Calculated properties

Within DFT (PBE), zircon-type scandium phosphate (remark: doubtful: it includes the strain energy of another functional's geometry) is found to have a ΔHf of -2.88 eV/atom. Sn3CuAu2 (P-6m2) was studied in LAK (remark: doubtful: it includes the strain energy of another functional's geometry), where its ΔHf equals 0.05 eV/atom. A freestanding sheet of ZnTa2S4 (P-3m1) (1-layer) was studied in PBE+D3(BJ), where its ΔHf equals -0.93 eV/atom. Mg4AgAu3 (Im-3m) was studied in DFT (PBEsol), where its ΔHf equals -0.52 eV/atom. Within DFT (PBE), GaAlAg2Te4 (I-4) is found to have a ΔHf of -0.32 eV/atom. WC-type niobium nitride (P-6m2) was studied in PET-OMat-S (machine-learned potential), where its ΔHf equals -1.15 eV/atom. Measurements on NbN (phase not stated) find a formation enthalpy of -235.9 kJ/mol (298 K). Heusler GaPd2Li was studied in DFT-LDA (remark: doubtful: it includes the strain energy of another functional's geometry), where its ΔHf equals -0.71 eV/atom. Mn8Ru4Si3Ge (P-43m) was studied in DFT (PBEsol) (remark: doubtful), where its ΔHf equals -0.34 eV/atom.